Simulation summary

We ran BEEF-vdW on Ba6 Cu1 Ni1 (P-31c, no. 163) and found that its E_form is -0.04 eV/atom.